DFT results

r2SCAN+rVV10 predicts that the reaction [C2H5O]* + RuCp2 → C5H5* + [C2H5O]Ru(C5H5) (RuCp2 = bis(cyclopentadienyl)ruthenium) at a full inhibitor layer of ethanol (bound by EtOH → C2H5O* + ½ H2; 5.7 per nm²), less one molecule per cell, on bare Ru(0001) (1.57 nm² cell) (remark: not checked against measurements; a lower path may exist; an inhibitor lifts off the surface, over an unknown barrier; from a constrained structure, not a true saddle) has a transition-state energy (relative to the separated reactants) of 1.19 eV and an activation barrier (from the adsorbed state) of 1.85 eV.
r2SCAN+rVV10 gives the reaction O-H* + Mo(NMe2)4 → O-Mo(NMe2)3* + HNMe2 (Mo(NMe2)4 = tetrakis(dimethylamido)molybdenum) at a full inhibitor layer of (dimethylamino)trimethylsilane (bound by SiMe3(NMe2) + H* → SiC3H9* + C2H7N; 2.7 per nm²) on amorphous Al<sub>2</sub>O<sub>3</sub> with 7.2 OH per 100 Å² of surface (simulation cell cross-section 1.11 nm²) (remark: not checked against measurements; one patch of a glass that a learned potential made; the slab has a lower form) a transition-state energy (relative to the separated reactants) of 1.68 eV, an activation barrier (from the adsorbed state) of 2.34 eV, a shift of the transition-state energy by the inhibitor (inhibited less uninhibited surface, each at its best site) of 2.83 eV, a reaction energy (from the separated reactants to the adsorbed products) of 1.18 eV and a reaction energy (from the separated reactants to the separated products) of 1.81 eV.
r2SCAN+rVV10 predicts that the reaction [S]* + Hf(OiPr)4 → OiPr* + [S]Hf(OiPr)3* (Hf(OiPr)4 = tetraisopropoxohafnium) at a full inhibitor layer of butanethiol (bound by BuSH → C4H9* + S* + ½ H2; 2.7 per nm²) on bare W(110) (1.48 nm² cell) (remark: not checked against measurements; an unconfirmed saddle) has a transition-state energy (relative to the separated reactants) of 0.18 eV and an activation barrier (from the adsorbed state) of 1.17 eV.
optB88-vdW//r2SCAN+rVV10 predicts that the reaction Hf(NMe2)4 → HfC8H24N4(H)* (in which the surface's O-H bond parts, with what it took from the surface in brackets; Hf(NMe2)4 = tetrakis(dimethylamido)hafnium) at a full inhibitor layer of butylamine (bound by BuNH2 + OH* → C4H10N* + H2O; 4.2 per nm²) on amorphous HfO2 with 6.7 OH per nm² (1.19 nm² cell) (remark: not checked against measurements; an unconfirmed saddle; one patch of a glass that a learned potential made) has a transition-state energy (relative to the separated reactants) of -0.05 eV, an activation barrier (from the adsorbed state) of 0.98 eV and a shift of the transition-state energy by the inhibitor (inhibited less uninhibited surface, each at its best site) of 2.23 eV.
ωB97M-V//r2SCAN+rVV10 gives the reaction [C4H9S]* + Ru(EtCp)2 → EtCp* + [C4H9S]Ru(EtCp)* (Ru(EtCp)2 = bis(ethylcyclopentadienyl)ruthenium) at a full inhibitor layer of butanethiol (bound by BuSH + OH* → C4H9S* + H2O; 3.0 per nm²), less one molecule per cell, on hydroxylated ZrO<sub>2</sub>(-111) in the monoclinic phase, with 4.5 bridging OH/nm² (simulation cell cross-section 1.33 nm²) (remark: not checked against measurements; from a constrained structure, not a true saddle) a transition-state energy (relative to the separated reactants) of 1.14 eV and an activation barrier (from the adsorbed state) of 2.39 eV.
ωB97M-V//r2SCAN+rVV10 gives the reaction O-H* + Hf(NMe2)4 → O-Hf(NMe2)3* + HNMe2 (Hf(NMe2)4 = tetrakis(dimethylamido)hafnium) at a full inhibitor layer of butanoic acid (bound by nPrCOOH + OH* → C4H7O2* + H2O; 3.4 per nm²), less one molecule per cell, on amorphous SiO<sub>2</sub> with 4.1 OH per 100 Å² of surface (simulation cell cross-section 1.45 nm²) (remark: not checked against measurements; from a constrained structure, not a true saddle; one patch of a glass that a learned potential made; the slab has a lower form; the true top may be higher) a transition-state energy (relative to the separated reactants) of -1.02 eV and an activation barrier (from the adsorbed state) of 0.07 eV.
optB88-vdW//r2SCAN+rVV10 gives the reaction Ru(EtCp)2 → C14H17Ru* + H* (by C-H scission; Ru(EtCp)2 = bis(ethylcyclopentadienyl)ruthenium) at a full inhibitor layer of trimethoxy(propyl)silane (bound by Si(nPr)(OMe)3 → SiC5H13O2* + CH2O* + ½ H2; 2.0 per nm²), less one molecule per cell, on pristine Mo(110) (simulation cell cross-section 1.54 nm²) (remark: not checked against measurements) a transition-state energy (relative to the separated reactants) of -1.73 eV, an activation barrier (from the adsorbed state) of 0.05 eV, a shift of the transition-state energy by the inhibitor (inhibited less uninhibited surface, each at its best site) of 0.76 eV and a reaction energy (from the separated reactants to the adsorbed products) of -2.85 eV.
ωB97M-V//r2SCAN+rVV10 predicts that the reaction N-H* + MoO2Cl2 → N-MoO2Cl* + HCl at a full inhibitor layer of butanoic acid (bound by nPrCOOH + NH2* → C4H7O2* + NH3; 4.3 per nm²), less one molecule per cell, on amorphous Si<sub>3</sub>N<sub>4</sub> film surface with NH<sub>2</sub> and NH site densities of 4.3 and 4.3 nm⁻², respectively (simulation cell cross-section 1.16 nm²) (remark: not checked against measurements; its edge-sharing tetrahedra may be unusually reactive; one patch of a glass that a learned potential made; the slab has a lower form) has a transition-state energy (relative to the separated reactants) of 0.63 eV, an activation barrier (from the adsorbed state) of 1.51 eV, a reaction energy (from the separated reactants to the adsorbed products) of 0.19 eV and a reaction energy (from the separated reactants to the separated products) of 0.43 eV.
r2SCAN+rVV10 gives the reaction SiMe2(NMe2)2 → SiMe2(NMe2)* + NMe2* (dissociative adsorption) on clean (100) surface of TiN (periodic surface cell, 1.16 nm²) (remark: this method missed its lab check on barriers; crowded by its periodic images) a transition-state energy (relative to the separated reactants) of -1.02 eV and a reverse barrier of 0.24 eV.
optB88-vdW//r2SCAN+rVV10 gives the reaction Ru(tmm)(CO)3 → Ru(tmm)(CO)2* + CO (Ru(tmm)(CO)3 = tricarbonyl(trimethylenemethane)ruthenium) at a full inhibitor layer of trimethoxy(propyl)silane (bound by Si(nPr)(OMe)3 + H* → SiC5H13O2* + CH4O; 2.0 per nm²), less one molecule per cell, on model native oxide of W: a-WO<sub>3</sub>, 4.1 OH nm⁻² (simulation cell cross-section 1.46 nm²) (remark: not checked against measurements; from a constrained structure, not a true saddle; one patch of a glass that a learned potential made) a transition-state energy (relative to the separated reactants) of 1.10 eV, an activation barrier (from the adsorbed state) of 2.16 eV and a shift of the transition-state energy by the inhibitor (inhibited less uninhibited surface, each at its best site) of 0.36 eV.
r2SCAN+rVV10 predicts that the reaction [C2H3O2]* + AlMe2(OiPr) → Me* + [C2H3O2]AlMe(OiPr)* (AlMe2(OiPr) = isopropoxodimethylaluminium) at a full inhibitor layer of acetic acid (bound by AcOH → C2H3O2* + ½ H2; 6.7 per nm²), less one molecule per cell, on pristine Cu(111) (simulation cell cross-section 1.48 nm²) (remark: not checked against measurements) has a transition-state energy (relative to the separated reactants) of -0.72 eV, an activation barrier (from the adsorbed state) of 0.64 eV and a reaction energy (from the separated reactants to the adsorbed products) of -2.24 eV.